At the optB88-vdW//rev-vdW-DF2 level, the reaction Ru(EtCp)(dmpd)* → Ru(dmpd)* + (EtCp)* on Ru(0001) precovered with 3.8 NH per nm² (1.59 nm² cell, dmpd: 2,4-dimethylpentadienyl) (remark: the same calculation in rev-vdW-DF2 missed its lab check on clean surfaces' barriers; any barrier to entering the layer is left out; the saddle is mainly another motion than the bond's breaking) shows an E_a,app (from the gas-phase reactant) of 0.22 eV. According to rev-vdW-DF2, N in place of one Si atom 2.7 Å below the Si-terminated hexagonal MoSi2(10-11) surface (N relaxes off the site) has a z(N) − z(top atoms of clean surface) of -0.68 Å, an off-center displacement of N of 2.23 Å, a shortest N–Si distance of 1.80 Å, a shortest N–Mo distance of 2.25 Å, a Bader charge on N of -2.01 e and a greatest distance moved by a host atom of 0.99 Å.